Computed values

PBE0-D3(BJ)/SMD//B3LYP-D4 run on aqueous Si-N scission with HF as the etching species (SiF3-N(CH3)2 cluster for SiCN), microsolvated by 3 extra waters, 1 mol/L etchant, associative route, not the most favorable path found (remark: this method missed its lab check; rough, as a constrained structure stands in for a saddle; ωB97M-V's Si-N barriers are far below those from measured etch rates) finished: Gibbs free energy barrier at 25 °C (largest rise from the reactants or any preceding minimum) = 55.6 kJ mol⁻¹
PBE0-D3(BJ)/SMD//B3LYP-D4 run on Si–O bond-breaking reaction of HF with the gallium silicate cluster SiF3-OGa(OH)2(H2O) in water, with 3 extra explicit water molecules and 1 M etchant, via an associative route (remark: this method missed its lab check; the metal has fewer neighbors than in many solids, so may react far more easily than its film; the metal may hold too few waters; forms with a further bridge, which can be much lower, were left out) finished: Gibbs free energy barrier at 25 °C (largest rise from the reactants or any preceding minimum) = 36.2 kJ mol⁻¹, log₁₀(k_TST/s⁻¹) per bond (25 °C, [etchant] = 1 M) = 6.5